DFT (r2SCAN) run on HfAl (Cmcm), Al_Hf–V_Hf defect complex (remark: this method missed its lab check on diffusion in compounds; its lowest form is Al vacancy plus 2 × Al on Hf's site; a lower path may exist) finished: migration barrier (along c) = 1.84 eV, activation energy of diffusion, formation plus migration (along c, stoichiometric crystal at 300 °C) = 5.93 eV, migration barrier counted from the lowest metastable state on its path (along c) = 1.79 eV
RPBE//rev-vdW-DF2 run on CH3N(CH)CH3* on Cu(111) (remark: the same calculation in rev-vdW-DF2 missed its lab check) finished: formation energy (against CH4(g), NH3(g) and H2(g)) = 4.80 eV
RPBE ΔSCF on r2SCAN+rVV10 geometries run on bare TiN(100) surface, C atom (bonded to H and 2 C; one of 3 alike) of intact adsorbed (benzene)(1,3-cyclohexadiene)ruthenium, coverage = 0.86/nm2 (remark: not checked against measurements; partly dissociated, with a bond stretched by over 18%) finished: core-level C 1s binding-energy shift (relative to C bonded to H, 2 C and Ru in gaseous Ru(C6H6)(chd), 1.42, 1.42 and 2.21 Å from its heavy neighbours, after adding the adsorbate-free surface's work function) = -3.27 eV
hybrid DFT (HSE06) run on beta-silicon nitride, Si vacancy, charge -1, spin 1/2, about C1 symmetry, nucleus: Si with 4 N at 1.69 to 1.74 Å, 1.69 Å from the atom with the most spin (remark: the isotropic part lacks core polarization) finished: principal ²⁹Si hyperfine value (smallest in size) = 19.5 MHz, principal ²⁹Si hyperfine value (middle in size) = 26.8 MHz, principal ²⁹Si hyperfine value (largest in size) = 27.6 MHz
DFT (r2SCAN) run on low-density a-InGaZnO4 (ρ = 4.75 g/cm³), O atom (bonded to 1 In, 1 Ga and 1 Zn; 3.41 Å from the defect) at an O vacancy holding one H (charge -1; as H on metal; the missing O was bonded to 2 In and 1 Ga; nearest metals Ga at 1.6 Å, In at 2.3 Å, Ga at 3.3 Å, In at 3.6 Å and In at 3.7 Å) (remark: not checked against measurements; a learned potential made the glass; metals trap two of the electrons, and in HSE06 such forms are almost never as stable as charge +1; without the cell's charged background, about 0.2 eV higher per unit of positive charge; with the core hole its sign may differ) finished: initial-state O 1s binding-energy shift (relative to its element's mean in the defect-free film) = -0.26 eV, initial-state O 1s binding-energy shift (relative to the same atom without the defect) = -0.62 eV
rev-vdW-DF2 run on alpha-aluminum oxide (R-3c) (remark: not checked against measurements) finished: formation energy = -3.2 eV per atom; vs measured: formation enthalpy -1675.7 kJ/mol (α)
r2SCAN on HSE06 geometries run on monoclinic HfO2 (P21/c), interstitial Fe, charge -1, spin 1/2, about C1 symmetry finished: net spin on all the Fe atoms = 1.42 electrons, net spin on all the Hf atoms = -0.34 electrons, net spin on all the O atoms = -0.08 electrons
DD-PBE0 on HSE06 geometries run on Si (silicon), interstitial N atom adjacent to an interstitial C atom, charge 0, spin 1/2, about Cs symmetry, nucleus: Si with 1 N at 1.74 Å, 1 C at 1.84 Å and 3 Si at 2.32 to 2.50 Å, 1.84 Å from the atom with the most spin, mean of 2 alike finished: net spin on the atom (in its Voronoi cell) = 0.017 electrons
RPBE//rev-vdW-DF2 run on (CH3)3CN overlayer on Mo(321), slab cell with a surface area of 1.11 nm² (remark: not checked against measurements; a forced packing, past saturation) finished: mean formation energy per adsorbate (5.4 per nm², against CH4(g), NH3(g) and H2(g)) = 4.72 eV
r2SCAN+rVV10 run on Pca2₁ HfO2 with 3.12% Be on cation sites, compensated by vacancies on 1.56% of O sites, (111) film, biaxial strain ε = 0%, one quasi-random cation arrangement in a Hf31BeO63 cell (remark: not checked against measurements) finished: mean static permittivity (at fixed strain) = 20.8, static permittivity normal to the film (at fixed strain) = 21.5, mean optical permittivity = 4.66, static permittivity along the long axis a (at fixed strain) = 18.4, static permittivity along b (at fixed strain) = 22.4, static permittivity along the polar axis c (at fixed strain) = 21.6
harmonic transition-state theory on RPBE//rev-vdW-DF2 run on reaction AlH3(N(CH3)3)* → AlH2(N(CH3)3)* + H* on Al-terminated θ-CuAl2(001) precovered with 21.9 Cu per nm², slab cell with a surface area of 1.46 nm² (remark: the layer has a lower arrangement that the search missed; the barrier may be far too high, as the path may not begin at the reactant's lowest pose; the surface itself rearranges; counts from the reactant's rearranged layer; the top may be too high, as its layer is in a higher form than the reactant's; the layer is metastable; may be too fast, as any rise to the separated fragments isn't counted) finished: log10 of the reaction probability per collision from the gas (300 °C) = -0.8
ωB97X-D3(BJ) run on gaseous YCl3(AsH3)⁻, doublet, anion of: (arsine)trichloroyttrium finished: largest Cl-Y-Cl angle = 118 degrees